DFT results

Q: What does r2SCAN+rVV10//rev-vdW-DF2 give for the reaction MeCpH* → (MeCp)* + H* on Ir(211) (MeCpH: 1-methylcyclopentadiene) (remark: not checked against measurements)?
A: The ΔrE for separately adsorbed species is -0.39 eV.

Task: estimate the optB88-vdW//rev-vdW-DF2 result for the decomposition of surface-bound SiCl3CH3 to surface-bound CH3 and SiCl3 on silicon-terminated CoSi2(111) (remark: not checked against measurements).
Answer: ΔrE for separately adsorbed species -0.47 eV

Q: What does rev-vdW-DF2 give for decomposition of adsorbed CCCHCO to adsorbed CHCC and adsorbed CO on the Ru(10-11) surface (remark: not checked against measurements)?
A: The ΔrE for separately adsorbed species is -0.77 eV.

Task: estimate the rev-vdW-DF2 result for N2H4(ads) → 2 NH2(ads) on Mo(110) with 10.7 preadsorbed F atoms per nm² (surface cell area 1.12 nm²) (remark: not checked against measurements; the layer has a lower arrangement that the search missed).
Answer: ΔrE for separately adsorbed species -2.04 eV

Q: What does r2SCAN+rVV10 give for the etch step *Al + *OH + HBr(g) → *Al-Br + H2O(g) (HBr turning OH into H2O) on OH-terminated α-Al2O3(0001) (hydroxylated, 15.3 bridging groups per nm²) (1.37 nm² surface cell) (remark: not checked against measurements)?
A: The ΔE_rxn (separated reactants → separated products) is 0.34 eV and the energy of the separated products relative to the separated reactants, at the most favourable site found is 0.34 eV.

Q: What does optB88-vdW//r2SCAN+rVV10 give for the reaction O-H* + MoO2Cl2 → O-MoO2Cl* + HCl at a full inhibitor layer of (dimethylamino)trimethylsilane (bound by SiMe3(NMe2) + H* → SiC3H9* + C2H7N; 2.7 per nm²) on amorphous MoO3 with 4.1 OH/nm² (model of the native oxide on Mo) (1.46 nm² supercell) (remark: not checked against measurements; a surface atom is drawn up, over an unknown barrier; one patch of a glass that a learned potential made)?
A: The ΔE_rxn (separated reactants → separated products) is 0.08 eV.

Task: estimate the rev-vdW-DF2 result for ZnF2* → ZnF* + F* on Rh(111) (remark: this method puts whole depositions too far uphill).
Answer: ΔrE for separately adsorbed species -0.05 eV

Task: estimate the RPBE//rev-vdW-DF2 result for the reaction CHC(O)CHO* → CHC(O)CO* + H* on Cu(111) (remark: not checked against measurements).
Answer: ΔrE for separately adsorbed species 0.63 eV

Task: estimate the rev-vdW-DF2//r2SCAN+rVV10 result for the reaction O-H* + MoO2Cl2 → O-MoO2Cl* + HCl at a full inhibitor layer of (3-aminopropyl)triethoxysilane (bound by APTES + H* → SiC7H18NO2* + C2H6O; 1.4 per nm²) on amorphous SiO2 with 4.1 OH per 100 Å² of surface (1.45 nm² supercell) (remark: not checked against measurements; one patch of a glass that a learned potential made; the separated products may be too high; the slab has a lower form).
Answer: ΔE_rxn (separated reactants → separated products) 0.07 eV

Task: estimate the ωB97M-V//r2SCAN+rVV10 with a CCSD(T) cluster correction result for the reaction SiH2(g) → SiH2* (addition to dangling bonds; the Si atom bridges the two sites) at the two atoms of one dimer (bare Ge and bare Ge) on H/Si(001)-(2×1), H-covered everywhere but the reaction site (2.36 nm² surface cell) (remark: not checked against measurements; a structure isn't fully relaxed; other bonds change too; the product isn't quite the equation's).
Answer: energy of reaction, from isolated reactants to product -2.41 eV

Q: What does optB88-vdW//rev-vdW-DF2 give for Ir(C2H5)F5* dissociation to Ir(C2H4)F5* + H* on the IrAl(110) surface exposing both Al and Ir (remark: this method puts whole depositions too far uphill)?
A: The ΔrE for separately adsorbed species is -0.59 eV.

Task: estimate the RPBE//rev-vdW-DF2 result for HCOO* → CO2* + H* on Ni(111) (remark: not checked against measurements).
Answer: ΔrE for separately adsorbed species -0.23 eV

Task: estimate the optB88-vdW//rev-vdW-DF2 result for the reaction Al(CH3CH(CH2)CH3)2(acac)* → Al(CH3CH(CH2)CH3)(acac)* + CH3CH(CH2)CH3* on Al-terminated θ-CuAl2(001) (acac: acetylacetonate) (remark: this method puts whole depositions too far uphill).
Answer: ΔrE for separately adsorbed species -0.30 eV

Task: estimate the RPBE//r2SCAN+rVV10 result for the reaction N-AlMe2* + NH3 + NH3 → N-AlMe(NH2)* + CH4 + NH3 (co-reactant's ligand exchange; following N-H* + AlMe3 → N-AlMe2* + CH4; the grafted Al is bonded to one N and two NH2 of the surface) on β-Si3N4(0001) with 6.0 NH2 and 6.0 NH per nm² (1.50 nm² cell) (remark: not checked against measurements; other bonds change too).
Answer: ΔE_rxn from the separated reactants to the separated products -1.07 eV, ΔE_rxn from the separated reactants to the adsorbed products, prior to desorption -0.98 eV and total desorption energy for the two gaseous byproducts -0.09 eV

Q: What does optB88-vdW//r2SCAN+rVV10 give for the reaction Si-H* + EtOH → Si-OEt* + H2 (EtOH = ethanol) on Si(100) (2×1) reconstructed surface with every dimer atom capped by one H (1.18 nm² supercell) (remark: not checked against measurements)?
A: The reaction energy with the products still adsorbed, referenced to the separated reactants is -1.00 eV, the ΔE_rxn (separated reactants → separated products) is -0.92 eV and the energy required to desorb the gaseous product is 0.08 eV.

Q: What does rev-vdW-DF2 give for hydrogen transfer from adsorbed CHCHCHCH to the Si-terminated (10-11) surface of hexagonal MoSi2 to form adsorbed CHCHCCH (remark: not checked against measurements)?
A: The ΔrE for separately adsorbed species is -0.34 eV.

Q: What does RPBE//rev-vdW-DF2 give for the decomposition of adsorbed Mo(NH2)F to adsorbed MoF and NH2 over the Mo/N-terminated (001) surface of β-Mo2N (remark: this method puts whole depositions too far uphill)?
A: The ΔrE for separately adsorbed species is 0.42 eV.

Q: What does optB88-vdW//r2SCAN+rVV10 give for the reaction [CH2O]* + HfI4 → I* + [CH2O]HfI3* at a full inhibitor layer of trimethoxy(propyl)silane (bound by Si(nPr)(OMe)3 → SiC5H13O2* + CH2O* + ½ H2; 2.0 per nm²) on clean (110) surface of tungsten (1.48 nm² supercell) (remark: not checked against measurements)?
A: The reaction energy with the products still adsorbed, referenced to the separated reactants is -1.37 eV.

Task: estimate the optB88-vdW//rev-vdW-DF2 result for the reaction TaH3(Cp)* → TaH2(Cp)* + H* on Si-terminated TaSi2(10-12) (remark: this method puts whole depositions too far uphill; the surface itself rearranges).
Answer: ΔrE for separately adsorbed species -0.62 eV